First-principles data

ωB97X-D3(BJ) predicts that the activated complex in the gas-phase protolytic reaction between AlH(CH3)2 and PH3 that yields Al(CH3)2(PH2) and H2 (singlet-state reaction) has a forming H-H bond distance of 1.13 Å and a Mayer bond index of the incipient H–H bond of 0.30.